{"compound": "Al₃CaGe", "space_group": "P1", "method": "DFT (r2SCAN)", "formation energy [eV atom⁻¹]": -0.26}
{"compound": "GaKPH", "space_group": "P3m1", "method": "MACE-MPA-0 (machine-learned potential)", "formation energy [eV atom⁻¹]": -0.42}
{"compound": "SnSbTe3", "space_group": "P21/m", "method": "rVV10", "formation energy [eV atom⁻¹]": -0.15}
{"compound": "ordered PdPtSi₀.₅Ge₀.₅", "space_group": "Imma", "method": "DFT (r2SCAN)", "formation energy [eV atom⁻¹]": -0.56}
{"compound": "AuK₅I₄", "space_group": "I4/mmm", "method": "DFT-LDA", "remark": "doubtful: it includes the strain energy of another functional's geometry", "formation energy [eV atom⁻¹]": -1.45}
{"compound": "AlScRb₂F₄Cl₄", "space_group": "I4/mmm", "method": "DFT-LDA", "formation energy [eV atom⁻¹]": -3.05}
{"compound": "ordered Sn₀.₂₅Ge₀.₂₅Si₃.₅C", "space_group": "Pm", "method": "hybrid DFT (HSE06)", "remark": "doubtful: it includes the strain energy of another functional's geometry", "formation energy [eV atom⁻¹]": 0.34}
{"compound": "Ni4Bi2Sb2As3P", "space_group": "P1", "method": "DFT (PBEsol)", "formation energy [eV atom⁻¹]": -0.20}
{"compound": "RuV₅", "space_group": "Cmmm", "method": "DFT (r2SCAN)", "formation energy [eV atom⁻¹]": -0.25}
{"compound": "Zn₂NiRh", "space_group": "Fm3̄m", "method": "BLYP", "remark": "doubtful: it includes the strain energy of another functional's geometry", "formation energy [eV atom⁻¹]": -0.35}
{"compound": "BiNb₂Zr₂Sb", "space_group": "Cmcm", "method": "r2SCAN+SOC", "formation energy [eV atom⁻¹]": -0.43}
{"compound": "BeZn2CdSeTe3", "space_group": "Cm", "method": "DFT (PBEsol)", "formation energy [eV atom⁻¹]": -0.40}